Calculated properties

crystal  space group  case  functional  hole effective mass (harmonic mean over directions) [mₑ]  E(ε) − E(0) [meV/atom]  uniaxial stress (+ tensile, − compressive) [GPa]
Al7As4Sb3  #146  +0.8% uniaxial strain along [0001]  r2SCAN meta-GGA  0.256  0.608  0.955